{"compound": "monoclinic HfO₂", "space_group": "P2₁/c, monoclinic", "system": "zirconium–fluorine complex (Zr_Hf–F_O), O site (3 × Hf, 2.04–2.14 Å), q = -1", "method": "r2SCAN meta-GGA", "Bader charge of one Hf atom 3.8 Å from the defect center [e]": 2.51, "Bader charge of one Hf atom 4.0 Å from the defect center [e]": 2.60, "Bader charge of one Hf atom 4.2 Å from the defect center [e]": 2.47, "Bader charge of one O atom 4.7 Å from the defect center [e]": -1.35, "Bader charge of one O atom 5.2 Å from the defect center [e]": -1.30, "Bader charge of one O atom 6.2 Å from the defect center [e]": -1.30}